When IrSeF (P3m1) is calculated with HSE06+D3, the second-order elastic constant C33 is 31.48 GPa, the second-order elastic constant C44 is 13.58 GPa and the Poisson's ratio from the Hill-averaged bulk and shear moduli is 0.249.
When Rb2CaMgSb2 (P-4m2) (+0.5% uniaxial strain along [001]) is calculated with SCAN0, the mean atomic volume is 37.1 Å3/atom.
When Mg5ZnSTe5 (P3m1) is calculated with r2SCAN+SOC, the mean atomic volume is 30.9 Å3/atom.
When TiMoSi6C8 (R3m) is calculated with r²SCAN, the density of electronic states g(E) within roughly 0.4 eV on either side of the Fermi level is 0.139 states/eV per atom.